At the DFT-r2SCAN level, CSnTi2 MAX phase (P63/mmc) (+0.75% shear strain between [11-20] and [1-100]) shows a strain-induced change in total energy of 0.239 meV atom⁻¹ and a shear stress σ_s of 0.704 GPa.
At the DFT-PBE level, monoclinic ordered Sr0.5Ca0.5Al2Si2 (P2/m) (-3% biaxial strain in the (001) plane) shows a strain-induced change in total energy of 20.16 meV atom⁻¹ and an average in-plane normal stress (+ tensile, − compressive) of -5.186 GPa.
According to SevenNet-0 (machine-learned potential), MnCoPt (I4mm) (+1.5% biaxial strain in the (100) plane, other dimensions held) has a strain-induced change in total energy of 7.425 meV atom⁻¹ and an average in-plane normal stress (+ tensile, − compressive) of 5.805 GPa.
At the GFN1-xTB (tight binding) level, beta-N4Si3 (+6.75% shear strain between [0001] and [11-20]) shows a strain-induced change in total energy of 11.50 meV atom⁻¹ and a shear stress σ_s of 4.810 GPa.